## BaCoGa₆ (space group P4/mmm, tetragonal), (101) slab
DFT (r2SCAN) results
surface formation energy: 0.92 J/m^2

## KBiNiO₃ (space group P2₁/m, monoclinic), (121̄) slab, ISPIN = 1
DFT (r2SCAN) results
surface formation energy: 0.45 J/m^2

## Ti₃ZnO (space group Cmcm, orthorhombic), (001) slab
DFT (r2SCAN) results
surface formation energy: 2.03 J/m^2

## Pt₂ZnAl (space group P4/mmm, tetragonal), (102) slab
r2SCAN+rVV10 results
surface formation energy: 1.57 J/m^2

## Pr₃Ru₄Ge₁₃ (space group Pm3̄n, cubic), (100) slab
DFT (r2SCAN) results
surface formation energy: 1.13 J/m^2

## PbCu₈Si₃Se₁₂ (space group P1, triclinic), (011̄) slab
DFT (r2SCAN) results
surface formation energy: 0.27 J/m^2

## Sr₃Zr₂O₆ (space group Cmc2₁, orthorhombic), (311) slab
DFT (r2SCAN) results
remark: may be polar
surface formation energy: 0.90 J/m^2

## WC-type zirconium monosulfide (space group P6̄m2, hexagonal), (112̄0) slab
r2SCAN+rVV10 results
surface formation energy: 2.09 J/m^2

## ordered Cd₀.₅Zn₀.₅O (space group Pmc2₁, orthorhombic), (100) slab
DFT (r2SCAN) results
surface formation energy: 0.97 J/m^2

## Ca₅Mg₄N₆ (space group P2₁/c, monoclinic), (100) slab
DFT (r2SCAN) results
surface formation energy: 0.70 J/m^2

## Sc₅Zr₂Ta₃Os₁₀ (space group R3m, rhombohedral), (101̄1) slab
DFT (r2SCAN) results
surface formation energy: 2.99 J/m^2

## Fe₃TiN₄ (space group R3̄m, rhombohedral), (101̄4) slab
DFT (r2SCAN) results
surface formation energy: 1.19 J/m^2

## CsSc₂PaS₄ (space group P6̄m2, hexagonal), (0001) slab
DFT (r2SCAN) results
surface formation energy: 0.36 J/m^2

## MgAl₆SiAs₈ (space group P4̄2₁m, tetragonal), (104) slab
DFT (r2SCAN) results
surface formation energy: 0.82 J/m^2

## Lu₃AlN (space group Pm3̄m, cubic), (110) slab
DFT (r2SCAN) results
surface formation energy: 1.64 J/m^2

## K₁₉BaO(CN₂)₈F₃ (space group C2, monoclinic), (401̄) slab
r2SCAN+rVV10 results
surface formation energy: 0.33 J/m^2

## BaIrSb₂ (space group Cmcm, orthorhombic), (131) slab
DFT (r2SCAN) results
surface formation energy: 0.66 J/m^2

## Zr₃Ti₂Si₃ (space group Fmm2, orthorhombic), (101) slab
DFT (r2SCAN) results
surface formation energy: 1.90 J/m^2

## Mg11BeSi12SbAs23 (space group P1), (12-2) surface
DFT (r2SCAN) results
surface formation energy: 0.72 J/m^2

## Bi3B4Br5 (space group P1), (-111) surface
r2SCAN+rVV10 results
remark: may be polar
surface formation energy: 0.25 J/m^2

## Ca3GeO (space group R-3m), (11-20) surface
DFT (r2SCAN) results
surface formation energy: 0.89 J/m^2

## Ir₉HgSn₈Bi₂ (space group P3̄m1, trigonal), (0001) slab
DFT (r2SCAN) results
surface formation energy: 0.20 J/m^2

## ScHfZrAl (space group Pmmm, orthorhombic), (001) slab
DFT (r2SCAN) results
surface formation energy: 1.65 J/m^2

## Sc₄Co₇Ge (space group P3̄m1, trigonal), (0001) slab
DFT (r2SCAN) results
surface formation energy: 1.70 J/m^2